First-principles data

* MgAg₂GeO₄ in #82, (102) surface plane, atoms: as cut: r2SCAN+rVV10 ionization potential (semilocal DFT) 5.60 eV, semilocal electron affinity χ = E_vac − EC 4.84 eV
* orthorhombic Ba₂SiO₄ in #62, (010) surface plane: r2SCAN+rVV10 ionization potential (semilocal DFT) 5.65 eV, semilocal electron affinity χ = E_vac − EC 0.24 eV
* ilmenite-type TiZnO₃ in #148, (011̄2) surface plane, against: water: r2SCAN+rVV10 ionization potential (semilocal DFT) 6.90 eV, semilocal electron affinity χ = E_vac − EC 3.42 eV
* AlCa₃Na₃Sb₄ in #186, (101̄0) surface plane, atoms: as cut, against: water: r2SCAN+rVV10 ionization potential (semilocal DFT) 2.23 eV, semilocal electron affinity χ = E_vac − EC 1.63 eV